DFT results

We ran HSE06 ΔSCF on r2SCAN+rVV10 geometries on a C atom (bonded to 3 H and Si; C-Si 1.85 Å) of intact adsorbed SiMe2(NMe2)2 on amorphous Al2O3 surface with F at an areal density of 7.2 atoms/nm² (adsorption density 0.90 nm⁻²) (remark: not checked against measurements; one small patch, and a learned potential made the glass; the surface is metastable, as it has a lower form) and found that its ΔE_b(C 1s) vs. C bound to 3 H and one Si in gaseous (CH3)2Si[N(CH3)2]2 is 1.66 eV.

When a C atom (bonded to H, 2 C and Hf) of intact adsorbed HfCp(NMe2)3 on bare (010) β-Ga2O3 (adsorption density 0.73 nm⁻²) is calculated with PBEsol ΔSCF on r2SCAN+rVV10 geometries (remark: not checked against measurements; the surface is metastable, as it has a lower form; partly dissociated, with a bond stretched by over 18%; a bond of the surface opens), the C 1s BE shift from gas-phase CpHf(NMe2)3 (reference atom: C bonded to H, 2 C and Hf) is -0.52 eV.

We ran r2SCAN ΔSCF on r2SCAN+rVV10 geometries on a C atom (in C6H18HfN3; bonded to 3 H and N; one of 6 alike) of reacted Hf(NMe2)4 (split into C6H18HfN3 (on Mo and O) and C2H6N (on Mo)) on Mo(110), with half a layer of O in threefold hollows (2×1) (coverage 0.89 per nm²) (remark: not checked against measurements; other products may be lower) and found that its core-level C 1s binding-energy shift (relative to C bonded to 3 H and N in gaseous Hf(NMe2)4, a mean over 8 such atoms, after adding the adsorbate-free surface's work function) is -0.58 eV, its initial-state part of the C 1s shift (relative to C bonded to 3 H and N in gaseous Hf(NMe2)4, a mean over 8 such atoms, after adding the adsorbate-free surface's work function) is 1.29 eV and its final-state (screening) part of the C 1s shift (relative to C bonded to 3 H and N in gaseous Hf(NMe2)4, a mean over 8 such atoms, after adding the adsorbate-free surface's work function) is -1.87 eV.

We ran PBEsol ΔSCF on r2SCAN+rVV10 geometries on a C atom (in a molecule with no bond to the surface; bonded to 3 H and N; one of 8 alike) of intact adsorbed Zr(NMe2)4 on amorphous SiO2 with a surface Si-CH3 density of 4.1 nm⁻² (adsorption density 0.69 nm⁻²) (remark: not checked against measurements; one small patch, and a learned potential made the glass) and found that its C 1s chemical shift relative to C bonded to 3 H and N in gaseous tetrakis(dimethylamido)zirconium, averaged over 8 such atoms is -0.75 eV.